Calculated properties

formula & case & functional & remark & result \\
\hline
α-cristobalite SiO2(101) slab terminated by 4.9 single Si–OH groups per nm² of surface & etch step (*O)3SiF + HF(g) → (*O)2SiF2 + *OH (HF breaking the Si-O back bond; biaxially strained by -4%), 1.50 nm² cell & rev-vdW-DF2//r2SCAN+rVV10 & not checked against measurements & adsorption energy before reaction (negative if bound) -0.65 eV; reaction energy (from the separated reactants to the product) 0.24 eV; reaction energy (from the separated reactants to the product, at the best site found) -0.42 eV \\
H-terminated Ge(100)-(2×1) with one H per dimer atom & reaction Ge-H* + SiH2Cl2 → Ge-Cl* + SiH3Cl (ligand's swap with surface hydrogen), 1.28 nm² cell & r2SCAN+rVV10 & not checked against measurements & adsorption energy before reaction (negative if bound) -0.29 eV; reaction energy (from the separated reactants to the separated products) 0.17 eV; reaction energy (from the separated reactants to the adsorbed products, before desorption) -0.10 eV; desorption energy of the gaseous product 0.27 eV \\